Computed values

| compound | space group | functional | result | expt. |
|---|---|---|---|---|
| MnSe$_2$I$_{12}$ | C2/m, No. 12 | r2SCAN+U+rVV10 | magnetisation μ$_{0M}$ 0.075 T; Fermi-level spin polarization 58 % | - |
| orthorhombic IrSrO$_3$ | - | r²SCAN | magnetisation μ$_{0M}$ 0.19 T; Fermi-level spin polarization -87 % | - |
| KSrPuF6 | P-31c | r²SCAN | magnetisation μ$_{0M}$ 0.33 T | - |
| Ni$_2$Mn$_3$ | P4/mmm, No. 123 | r²SCAN | magnetisation μ$_{0M}$ 1.73 T; Fermi-level spin polarization -7 % | - |
| L12 Pd$_3$Fe | - | r²SCAN | magnetisation μ$_{0M}$ 0.90 T; Fermi-level spin polarization -48 % | saturation moment per atom = 1.09 μB (Cu3Au type, 0 K, ordered state) |
| SrZnOsO5 | P-1 | r²SCAN | magnetisation μ$_{0M}$ 0.040 T; Fermi-level spin polarization -30 % | - |
| NiCuF$_6$ | R$\bar{3}$, No. 148 | r2SCAN+U | magnetisation μ$_{0M}$ 0.13 T | - |
| Heusler FeCo$_2$Ge | Fm$\bar{3}$m, No. 225 | r²SCAN | magnetisation μ$_{0M}$ 1.51 T; Fermi-level spin polarization 100 % | saturation moment per atom = 1.43 μB (L2_1) |
| double perovskite IrLuBa$_2$O$_6$ | - | r²SCAN | magnetisation μ$_{0M}$ 0.16 T; Fermi-level spin polarization -100 % | - |
| V$_3$CdO$_7$ | Pnma, No. 62 | r2SCAN+U | magnetisation μ$_{0M}$ 0.25 T | - |
| L12 PtNi$_3$ | - | r²SCAN | magnetisation μ$_{0M}$ 0.70 T; Fermi-level spin polarization -76 % | saturation moment per atom = 0.415 μB (Cu3Au type, 0 K, ordered state) |
| CeTl$_2$Br$_5$ | Pnma, No. 62 | r2SCAN+U | magnetisation μ$_{0M}$ 0.044 T | - |
| RhNiF$_6$ | R$\bar{3}$, No. 148 | r2SCAN+U | magnetisation μ$_{0M}$ 0.37 T | - |
| Pt$_8$V | I4/mmm, No. 139 | r²SCAN | magnetisation μ$_{0M}$ 0.013 T; Fermi-level spin polarization 13 % | - |